First-principles data

Crystal & Symmetry & Functional & Lowest optical phonon at the zone centre (negative if imaginary) [cm⁻¹] \\
\hline
cubic GaPbBi2 & Fm-3m, no. 225 & AM05 & 57.03 \\
hexagonal Ni7Cu2 & P-62m, no. 189 & MACE-MPA-0 (machine-learned potential) & 56.08 \\